Computed values

r²SCAN gives Sr2CuO2Cl (space group R-3m) a static k value of 7.